First-principles data

Q: What does HSE give for a C atom (bonded to 1 O at 1.47 Å and 3 Si at 1.93 to 1.98 Å; 2.5 Å from the defect's centre; 0.6 Å into the 4H-SiC from the interface at the C face (000-1) of 4H-SiC) at interstitial H (charge +1; 2.3 Å into the 4H-SiC from the interface at the C face (000-1) of 4H-SiC) in a stack of SiO2 (nitrided) on SiC (4H polytype, polar planes) (remark: one small model of the interface)?
A: The intrinsic-atomic-orbital (IAO) charge of C (ground state) is -0.56 e.